Calculated properties

transition-state theory on rev-vdW-DF2//r²SCAN+rVV10 predicts that the reaction O-H* + HfCl4 → O-HfCl3* + HCl at a full inhibitor layer of aniline (bound by aniline + OH* → C6H6N* + H2O; 4.2 per nm²) on Cu2O(100) model of the Cu native oxide, with 5.6 bridging OH sites per nm² (1.43 nm² cell, gas at 10 Pa) (remark: not checked against measurements; with estimated vibrations) has a log10 of the net rate per site in s⁻¹, ignoring competing reactions (150 °C) of -19.3, a log10 of the net rate per site in s⁻¹, ignoring competing reactions (250 °C) of -15.6 and a log10 of the net rate per site in s⁻¹, ignoring competing reactions (350 °C) of -13.1.
transition-state theory on rev-vdW-DF2//r²SCAN+rVV10 predicts that the reaction BuCN → C5H8N* + H* (by C-H scission; BuCN = pentanenitrile) on bare Mo(110) (1.12 nm² cell, gas at 10 Pa) (remark: this method missed its lab check on sticking probabilities; assumes that the H is carried off) has a log10 of the net rate per site in s⁻¹, ignoring competing reactions (150 °C) of 4.3, a log10 of the net rate per site in s⁻¹, ignoring competing reactions (250 °C) of 4.4, a log10 of the net rate per site in s⁻¹, ignoring competing reactions (350 °C) of 4.4 and a log10 of the net rate per site in s⁻¹, ignoring competing reactions (450 °C) of 4.3.
transition-state theory on r²SCAN+rVV10 gives the reaction MoO2Cl2 → MoO2Cl* + Cl* at a full inhibitor layer of (dimethylamino)trimethylsilane (bound by SiMe3(NMe2) → SiC5H14N* + ½ H2; 2.0 per nm²) on bare tungsten(110) (1.48 nm² cell, gas at 10 Pa) (remark: not checked against measurements; with estimated vibrations) a log10 of the net rate per site in s⁻¹, ignoring competing reactions (250 °C) of 4.2, a log10 of the net rate per site in s⁻¹, ignoring competing reactions (400 °C) of 4.2 and a log10 of the net rate per site in s⁻¹, ignoring competing reactions (550 °C) of 4.1.
transition-state theory on rev-vdW-DF2//r²SCAN+rVV10 predicts that the reaction [C4H9O3P]H* + RuO4 → [C4H9O3P]ORuO2(OH)* at a full inhibitor layer of butylphosphonic acid (bound by BuPO3H2 + OH* → PC4H10O3* + H2O; 0.7 per nm²) on methylated amorphous SiO2 with 2.8 Si-CH3/nm² and 1.4 OH/nm² (model of SiOCH) (1.45 nm² cell, gas at 10 Pa) (remark: not checked against measurements; one patch of a glass that a learned potential made; the slab may have a lower form; with estimated vibrations) has a log10 of the net rate per site in s⁻¹, ignoring competing reactions (150 °C) of -6.1, a log10 of the net rate per site in s⁻¹, ignoring competing reactions (250 °C) of -4.7 and a log10 of the net rate per site in s⁻¹, ignoring competing reactions (350 °C) of -4.4.
transition-state theory on HSE06-D3(BJ)//r²SCAN+rVV10 predicts that the reaction O-H* + InCp → O-In* + CpH (InCp = (cyclopentadienyl)indium) on amorphous Al2O3 surface with an OH density of 7.2 nm⁻² (1.11 nm² cell, gas at 10 Pa) (remark: r2SCAN+rVV10 missed its lab check on sticking probabilities; one patch of a glass that a learned potential made; the adsorbed molecule has a nearly broken bond; the slab has a lower form) has a log10 of the net rate per site in s⁻¹, ignoring competing reactions (150 °C) of 2.7, a log10 of the net rate per site in s⁻¹, ignoring competing reactions (250 °C) of 2.2, a log10 of the net rate per site in s⁻¹, ignoring competing reactions (350 °C) of 1.9 and a log10 of the net rate per site in s⁻¹, ignoring competing reactions (450 °C) of 1.8.
transition-state theory on HSE06-D3(BJ)//r²SCAN+rVV10 predicts that the reaction O-H* + HfCl4 → O-HfCl3* + HCl on hydroxylated h-La2O3(0001) with 10.0 OH nm⁻² (1.20 nm² cell, gas at 10 Pa) (remark: r2SCAN+rVV10 missed its lab check on sticking probabilities; a higher saddle may lie on the way; includes a rearrangement of the surface; other bonds change too; the saddle may be that of another motion; the slab has a lower form; the surface has many forms, and lower ones may exist; with estimated vibrations) has a log10 of the net rate per site in s⁻¹, ignoring competing reactions (150 °C) of -4.2, a log10 of the net rate per site in s⁻¹, ignoring competing reactions (250 °C) of -0.9, a log10 of the net rate per site in s⁻¹, ignoring competing reactions (350 °C) of 1.3 and a log10 of the net rate per site in s⁻¹, ignoring competing reactions (450 °C) of 2.9.
transition-state theory on rev-vdW-DF2//r²SCAN+rVV10 predicts that the reaction Ru(EtCp)(NC4H4) → C11H12NRu* + H* (by C-H scission; Ru(EtCp)(NC4H4) = (ethylcyclopentadienyl)(pyrrolyl)ruthenium) at a full inhibitor layer of bis(dimethylamino)dimethylsilane (bound by SiMe2(NMe2)2 → SiC6H17N2* + ½ H2; 1.9 per nm²) on bare Ru(0001) (1.57 nm² cell, gas at 10 Pa) (remark: not checked against measurements; an unconfirmed saddle; assumes that the H is carried off; with estimated vibrations) has a log10 of the net rate per site in s⁻¹, ignoring competing reactions (150 °C) of -10.1, a log10 of the net rate per site in s⁻¹, ignoring competing reactions (250 °C) of -8.5 and a log10 of the net rate per site in s⁻¹, ignoring competing reactions (350 °C) of -7.3.
transition-state theory on ωB97M-V//r²SCAN+rVV10 predicts that the reaction O-[C3H9Si]* + Ru(EtCp)2 → O-Ru(EtCp)* + [C3H9Si]EtCp (Ru(EtCp)2 = bis(ethylcyclopentadienyl)ruthenium) at a full inhibitor layer of (dimethylamino)trimethylsilane (bound by SiMe3(NMe2) + H* → SiC3H9* + C2H7N; 3.9 per nm²) on amorphous Ta2O5 surface with an OH density of 4.7 nm⁻² (1.27 nm² cell, gas at 10 Pa) (remark: not checked against measurements; crowded by its periodic images; from a constrained structure, not a true saddle; one patch of a glass that a learned potential made; the final products' energy is unknown; the slab has a lower form; with estimated vibrations) has a log10 of the net rate per site in s⁻¹, ignoring competing reactions (150 °C) of -71.3, a log10 of the net rate per site in s⁻¹, ignoring competing reactions (250 °C) of -58.1 and a log10 of the net rate per site in s⁻¹, ignoring competing reactions (350 °C) of -49.2.